Computed values

According to HSE06 + SOC, Sc₂Te₃ (C2/m) has an intrinsic carrier concentration ni at T = 300 K of 1.1e+17 cm^-3, an intrinsic carrier concentration ni at T = 600 K of 3.2e+18 cm^-3 and an intrinsic carrier concentration ni at T = 900 K of 1.3e+19 cm^-3. According to r²SCAN + SOC, BPSe₄ (I4̄) has an intrinsic carrier concentration ni at T = 900 K of 1e+16 cm^-3. At the r²SCAN + SOC level, HgAl2Se4 (Fd-3m) (remark: The undoped crystal's own electrons and holes change the coefficient by 10 μV/K or more up to 10¹⁸ per cm³ at 900 K, and the second set's often at heavier doping and lower temperature too. Those values hang on the gap, and on giving electrons and holes the same relaxation time. r2SCAN usually makes a gap too narrow. HSE06 gives these bands a gap of 1.27 eV) shows an intrinsic carrier concentration ni at T = 600 K of 5.6e+15 cm^-3 and an intrinsic carrier concentration ni at T = 900 K of 1.8e+17 cm^-3. At the HSE06 + SOC level, CaAl₂Te₄ (P4/nbm) shows an intrinsic carrier concentration ni at T = 900 K of 6.3e+14 cm^-3. According to r²SCAN + SOC, Tb₂O₂Te (I4/mmm) has an intrinsic carrier concentration ni at T = 900 K of 3.8e+16 cm^-3. According to r²SCAN + SOC, La₂AgP₂O (C2/m) (remark: The undoped crystal's own electrons and holes change the coefficient by 10 μV/K or more up to 10¹⁹ per cm³ at 600 K and up to 10²⁰ at 900 K, and the second set's often at heavier doping and lower temperature too. Those values hang on the gap, and on giving electrons and holes the same relaxation time. r2SCAN usually makes a gap too narrow. HSE06 gives these bands a gap of 0.57 eV) has an intrinsic carrier concentration ni at T = 300 K of 3.1e+16 cm^-3, an intrinsic carrier concentration ni at T = 600 K of 2.5e+18 cm^-3 and an intrinsic carrier concentration ni at T = 900 K of 1.4e+19 cm^-3. According to r²SCAN + SOC, Cu₂S (P4₃2₁2) (remark: The undoped crystal's own electrons and holes change the coefficient by 10 μV/K or more up to 10¹⁹ per cm³ at 900 K, and the second set's often at heavier doping and lower temperature too. Those values, of which some even have their sign reversed, hang on the gap, and on giving electrons and holes the same relaxation time. r2SCAN usually makes a gap too narrow. HSE06 gives these bands a gap of 1.73 eV) has an intrinsic carrier concentration ni at T = 600 K of 1.9e+16 cm^-3 and an intrinsic carrier concentration ni at T = 900 K of 6.5e+17 cm^-3. According to HSE06 + SOC, InGeS₃ (C2/m) has an intrinsic carrier concentration ni at T = 900 K of 2.5e+16 cm^-3. According to r²SCAN + SOC, CdZnTe₂ (Cm) has an intrinsic carrier concentration ni at T = 600 K of 9.7e+13 cm^-3 and an intrinsic carrier concentration ni at T = 900 K of 9.6e+15 cm^-3. According to HSE06 + SOC, CaAu₂SnSe₄ (I222) has an intrinsic carrier concentration ni at T = 900 K of 1.1e+15 cm^-3. According to HSE06 + SOC, CaGe₂ (P3̄m1) has an intrinsic carrier concentration ni at T = 300 K of 2.9e+20 cm^-3, an intrinsic carrier concentration ni at T = 600 K of 3.1e+20 cm^-3 and an intrinsic carrier concentration ni at T = 900 K of 3.5e+20 cm^-3. At the HSE06 + SOC level, MgAs2 (I4122) shows an intrinsic carrier concentration ni at T = 900 K of 2.3e+15 cm^-3. According to HSE06 + SOC, Ca₂GaGeP (P2₁/m) has an intrinsic carrier concentration ni at T = 300 K of 2.3e+16 cm^-3, an intrinsic carrier concentration ni at T = 600 K of 1.9e+18 cm^-3 and an intrinsic carrier concentration ni at T = 900 K of 1.1e+19 cm^-3. According to HSE06 + SOC, Ag₈SF₆ (R3̄) has an intrinsic carrier concentration ni at T = 600 K of 3e+15 cm^-3 and an intrinsic carrier concentration ni at T = 900 K of 1.9e+17 cm^-3. At the HSE06 + SOC level, Sr₂C₃ (Fdd2) shows an intrinsic carrier concentration ni at T = 900 K of 8.9e+15 cm^-3. According to HSE06 + SOC, Ge₄TeSe₃ (Pmn2₁) has an intrinsic carrier concentration ni at T = 600 K of 2.5e+16 cm^-3 and an intrinsic carrier concentration ni at T = 900 K of 7.8e+17 cm^-3. According to r²SCAN + SOC, MgAuO₂ (Cmmm) (remark: The undoped crystal's own electrons and holes change the coefficient by 10 μV/K or more up to 10²⁰ per cm³ at 300 K, up to 10²⁰ at 600 K and up to 10²¹ at 900 K, and the second set's often at heavier doping and lower temperature too. Those values, of which some even have their sign reversed, hang on the overlap, and on giving electrons and holes the same relaxation time. r2SCAN can close a real gap. HSE06 gives these bands a gap of 0.37 eV) has an intrinsic carrier concentration ni at T = 300 K of 2.5e+20 cm^-3, an intrinsic carrier concentration ni at T = 600 K of 3.8e+20 cm^-3 and an intrinsic carrier concentration ni at T = 900 K of 5.6e+20 cm^-3. According to HSE06 + SOC, β-ZrI₂ has an intrinsic carrier concentration ni at T = 600 K of 4.4e+17 cm^-3 and an intrinsic carrier concentration ni at T = 900 K of 7.4e+18 cm^-3. According to r²SCAN + SOC, Sr₂Cu₂ZrS₅ (C2/m) (remark: The undoped crystal's own electrons and holes change the coefficient by 10 μV/K or more up to 10¹⁸ per cm³ at 300 K, up to 10¹⁹ at 600 K and up to 10²⁰ at 900 K, and the second set's often at heavier doping and lower temperature too. Those values, of which some even have their sign reversed, hang on the gap, and on giving electrons and holes the same relaxation time. r2SCAN usually makes a gap too narrow. HSE06 gives these bands a gap of 0.91 eV) has an intrinsic carrier concentration ni at T = 300 K of 7.4e+16 cm^-3, an intrinsic carrier concentration ni at T = 600 K of 4.5e+18 cm^-3 and an intrinsic carrier concentration ni at T = 900 K of 2.6e+19 cm^-3. According to HSE06, Er₂NiAs₂ (P6₃/mmc) has an intrinsic carrier concentration ni at T = 300 K of 6.5e+20 cm^-3, an intrinsic carrier concentration ni at T = 600 K of 7.1e+20 cm^-3 and an intrinsic carrier concentration ni at T = 900 K of 7.9e+20 cm^-3. At the r²SCAN + SOC level, HfZr₂N₄ (Cmcm) (remark: The undoped crystal's own electrons and holes change the coefficient by 10 μV/K or more up to 10¹⁸ per cm³ at 300 K, up to 10¹⁹ at 600 K and up to 10²⁰ at 900 K, and the second set's often at heavier doping and lower temperature too. Those values, of which some even have their sign reversed, hang on the gap, and on giving electrons and holes the same relaxation time. r2SCAN usually makes a gap too narrow. HSE06 gives these bands a gap of 0.71 eV) shows an intrinsic carrier concentration ni at T = 300 K of 1.3e+17 cm^-3, an intrinsic carrier concentration ni at T = 600 K of 5.3e+18 cm^-3 and an intrinsic carrier concentration ni at T = 900 K of 2.4e+19 cm^-3. According to HSE06 + SOC, HfZrTiNi₃PdAs₄ (Pm) has an intrinsic carrier concentration ni at T = 300 K of 1.4e+20 cm^-3, an intrinsic carrier concentration ni at T = 600 K of 2.1e+20 cm^-3 and an intrinsic carrier concentration ni at T = 900 K of 3.3e+20 cm^-3. At the r²SCAN + SOC level, BaLaAgSe₃ (Cmcm) shows an intrinsic carrier concentration ni at T = 900 K of 1.3e+15 cm^-3. At the r²SCAN + SOC level, YMoB₄ (Pbam) (remark: The undoped crystal's own electrons and holes change the coefficient by 10 μV/K or more up to 10¹⁸ per cm³ at 300 K, up to 10¹⁹ at 600 K and up to 10²⁰ at 900 K, and the second set's often at heavier doping and lower temperature too. Those values, of which some even have their sign reversed, hang on the gap, and on giving electrons and holes the same relaxation time. r2SCAN usually makes a gap too narrow. HSE06 gives these bands a gap of 0.54 eV) shows an intrinsic carrier concentration ni at T = 300 K of 1e+17 cm^-3, an intrinsic carrier concentration ni at T = 600 K of 8.6e+18 cm^-3 and an intrinsic carrier concentration ni at T = 900 K of 5.2e+19 cm^-3.